{"compound": "bare α-Al2O3(1-102)", "system": "surface O atom (bonded to H and 3 Al; donating an H bond to Br; 0.1 Å above the adsorbate-free surface's top heavy atom) beside reacted HBr (split into Br (on Al) and H (on O)), coverage 0.82 per nm²", "method": "r2SCAN+rVV10", "remark": "other products may be lower", "bond length O-H [Å]": 0.99, "shortest bond length O-Al [Å]": 1.85, "longest bond length O-Al [Å]": 2.17, "hydrogen-bond length from H to its acceptor (donated to Br) [Å]": 2.16}